Cu₃CdO₄ in Pm3̄n; Boltzmann equation in r2SCAN+U; average frequency-normalised phonon broadening at 300 K at the r2SCAN+U level 2.7 %
Hf₂B₃ in Cmcm; Ziman's formula (on r2SCAN's electron-phonon coupling, with PBEsol's spin-orbit correction); temperature coefficient of resistivity (TCR) due to electron-phonon scattering at 300 K 0.455 % per K